r2SCAN gives LaRhAuSn2 in P4/nmm, No. 129 a λ at the reflectance dip of 400 nm and a dip reflectance of 36 %.
r2SCAN gives ZrV2B2 in I4/mmm a λ at the reflectance dip of 660 nm and a dip reflectance of 50 %.